DFT results

crystal & space group & system & method & remark & result & measured \\
\hline
Cu$_7$Ir & #123 & - & DFT (PBEsol) & - & lattice parameter along the a axis 3.623 angstrom; lattice parameter c 7.169 angstrom & - \\
ScSb$_3$Se$_2$Te$_4$ & #6 & two-dimensional crystal, 2-layer slab & r²SCAN+rVV10 & doubtful & electron affinity 4.98 eV & - \\
MoW$_3$S$_8$ & #25 & V$_\text{S}^{×}$ center (site 3 of 4), 24-atom supercell, referenced to the pure elements & r²SCAN+D3(BJ) & - & defect formation energy 3.53 eV & - \\
LiRbS & #129 & (100)-oriented surface, 6.5 Å slab & DFT (PBEsol) & - & electron affinity 1.94 eV & - \\
rutile SnO$_2$ & - & (100)-oriented surface, 9.7 Å slab & DFT (PBE) & - & E$_{vac}$ − E$_{VBM}$ 8.02 eV & SnO2 (P42/mnm): ionisation energy = 7.9 eV \\
AlGaScN$_3$ & #156 & (11$\bar{2}$0)-oriented surface, 6.1 Å slab & DFT (PBE) & - & surface energy 2.00 J/m² & - \\
Si$_3$C & #160 & (11$\bar{2}$0)-oriented surface, 5.1 Å slab & DFT (PBE) & - & work function 5.02 eV & - \\
Ga$_2$AlInO$_6$ & #146 & - & RPBE+D3 & doubtful: it includes the strain energy of another functional's geometry & mixing enthalpy with respect to R3 InAl$_3$O$_6$ and R3 InGa$_3$O$_6$ 4.365 meV/atom & - \\